DFT results

r²SCAN run on PbGe3Te4 in R3m finished: effective electron mass mn* in the direction of lowest mass = 0.19 m₀, electron effective mass in the heaviest direction = 0.33 m₀, electron density-of-states effective mass = 0.41 m₀, energy separation to the next conduction band at the CBM = 0.00 eV, minimum CB to CB+1 separation ΔE_min around the CBM = 0.00 eV, minimum eigenvalue of the hole effective-mass tensor = 0.28 m₀